Computed values

Formula & Symmetry & Case & Functional & N(E) within ~0.4 eV of E$_{F}$ [states/eV per atom] \\
\hline
ZrY$_{4}$N$_{5}$ & I4/m & neutral missing Y atom, simulation box of 30 atoms & DFT (r2SCAN) & 0.015 \\